DFT results

According to GGA-PBEsol, the coincidence interface of Ru(0001) with β-Si3N4(0001) (coincidence-site match of 25:3 surface cells, θ = 30°, Si3N4 strain 2.6%, 2.6%) (remark: not checked against measurements; an idealized interface; its electronic or magnetic state is unsure) has a work of separation for cleavage within the Ru, with its interfacial layer left attached of 5.61 J/m2.
According to r²SCAN+rVV10, the coincidence interface of Ru(0001) with TiN(001) (coincidence-site match of 16:11 surface cells, θ = 4.3°, TiN strain 3.1%, -0.2%) (remark: not checked against measurements; an idealized interface) has a work of separation for cleavage within the Ru, with its interfacial layer left attached of 5.78 J/m2.
At the r²SCAN level, the coincidence interface of Ru(0001) with Al-terminated α-Al2O3(0001) (coincidence-site match of 3:1 surface cells, θ = 30°, Al2O3 strain -1.6%, -1.6%) (remark: not checked against measurements; an idealized interface; its electronic or magnetic state is unsure) shows a work of separation for cleavage within the Ru, with its interfacial layer left attached of 5.95 J/m2.